[r2SCAN+rVV10] antipolar orthorhombic (Pbca) HfO2 with Sc on 6.25% of the cation sites and compensating vacancies on 1.56% of the O sites, clamped to the polar phase's (001) plane at +1% biaxial strain, in its own lowest orientation, one quasi-random Hf30Sc2O63 cell: effective coordination number of Sc = 6.3, mean bond distance of Sc to its bonded neighbours = 2.146 Å, effective coordination number of Hf = 6.8, mean bond distance of Hf to its bonded neighbours = 2.135 Å, effective coordination number of O = 3.4, mean bond distance of O to its bonded neighbours = 2.134 Å
[r2SCAN+rVV10] Sc/V co-substituted HfO2 (monoclinic, P21/c) with cation fractions of 3.12% and 3.12%, respectively, stress-free, one quasi-random Hf30ScVO64 cell: effective coordination number of Sc = 6.5, mean bond distance of Sc to its bonded neighbours = 2.144 Å, effective coordination number of Hf = 6.7, mean bond distance of Hf to its bonded neighbours = 2.123 Å, effective coordination number of V = 4.5, mean bond distance of V to its bonded neighbours = 1.862 Å